DFT-r2SCAN predicts that iodine diffusing interstitially in trinickel silicide (Pm$\bar{3}$m, no. 221) (resting state I_Si plus kicked-out Si, rate-limiting saddle of three-dimensional migration, CN = 8 Ni + 2 Si, off-lattice host Ni) has a shortest I-Ni distance of 2.19 Å, a shortest I-Si distance of 2.52 Å and a distance of I from the nearest ideal Ni site (a vacated one) of 1.06 Å.